First-principles data

- gas-phase dissociative electron attachment e⁻ + SiMe3(nPr) → SiMe2(nPr)⁻ + CH3: B2GP-PLYP-D3(BJ)//ωB97X-D3(BJ) (remark: not checked against measurements) thermodynamic threshold (T = 0 K) 3.00 eV
- gas-phase electron-impact dissociative ionization e + SiClBrI → SiClI⁺ + Br + 2e: r²SCAN-D4//ωB97X-D3(BJ) (remark: not checked against measurements) thermodynamic threshold (T = 0 K) 11.37 eV
- the gas-phase dissociative electron attachment e⁻ + Rh(O2CH) → Rh + O2CH⁻: B2GP-PLYP-D3(BJ)//ωB97X-D3(BJ) (remark: not checked against measurements; a ground state's spin is unsure; an atom's spin-orbit lowering may be too small) thermodynamic threshold (T = 0 K) 0.20 eV
- gas-phase electron-impact dissociative ionization GaClBr2 + e⁻ → Br⁺ + GaClBr + 2e⁻: B2GP-PLYP-D3(BJ)//ωB97X-D3(BJ) (remark: not checked against measurements) thermodynamic threshold (T = 0 K) 15.19 eV
- the gas-phase dissociative electron attachment e⁻ + BF(NH2)2 → B(NH2)2 + F⁻: r²SCAN-D4//ωB97X-D3(BJ) (remark: not checked against measurements) thermodynamic threshold (T = 0 K) 3.74 eV
- dissociative attachment process e + SnFI3 → I⁻ + SnFI2 in the gas phase: ωB97M-V//ωB97X-D3(BJ) (remark: not checked against measurements) thermodynamic threshold (T = 0 K) -0.68 eV
- gas-phase dissociative ionization e⁻ + Ti(MeCp)Cl3 → Ti(MeCp)Cl2 + Cl⁺ + 2 e⁻: ωB97M-V//ωB97X-D3(BJ) (remark: not checked against measurements) thermodynamic threshold (T = 0 K) 16.42 eV
- gas-phase dissociative ionization e⁻ + AlCl(NEtMe) → Al(NEtMe) + Cl⁺ + 2 e⁻: ωB97M-V//ωB97X-D3(BJ) (remark: not checked against measurements) thermodynamic threshold (T = 0 K) 16.18 eV
- the gas-phase dissociative ionization e⁻ + AlCl2(hfac) → AlCl(hfac)⁺ + Cl + 2 e⁻, hfac: hexafluoroacetylacetonato: B2GP-PLYP-D3(BJ)//ωB97X-D3(BJ) (remark: not checked against measurements) thermodynamic threshold (T = 0 K) 11.79 eV
- the gas-phase dissociative electron attachment e⁻ + VBr → V + Br⁻: B2GP-PLYP-D3(BJ)//ωB97X-D3(BJ) (remark: not checked against measurements; a ground state's spin is unsure) thermodynamic threshold (T = 0 K) 0.36 eV
- gas-phase dissociative attachment (e + Ni(C2H4)(CO) → CO + Ni(C2H4)⁻): CCSD(T)//ωB97X-D3(BJ) (remark: not checked against measurements; some of this molecule's thresholds have a large triples correction) thermodynamic threshold (T = 0 K) 1.76 eV
- gas-phase dissociative electron attachment e⁻ + MoO2Cl(NEtMe) → MoO2Cl⁻ + NEtMe: B2GP-PLYP-D3(BJ)//ωB97X-D3(BJ) (remark: not checked against measurements; a ground state's spin is unsure) thermodynamic threshold (T = 0 K) 1.62 eV